DFT results

gamma titanium aluminide; RPBE (remark: not checked against measurements); squared Drude plasma energy (along a): 24.0 eV²; squared Drude plasma energy (along c): 19.3 eV²
diamond cubic Si (Fd-3m), Bi on Si's site next to interstitial N, charge +2, Cs symmetry, local vibrational mode: the 2nd highest of 3; PBEsol at r2SCAN's lattice; harmonic wavenumber (64-site cell, one k-point): 830 cm-1